DFT results

Compound  Space group  Functional  Reflectance (450 nm) [%]  Reflectance (550 nm) [%]  Reflectance (633 nm) [%]  Reflectance (650 nm) [%]
tetragonal SrAlSn3  I4mm, No. 107  r2SCAN  66  60  60  59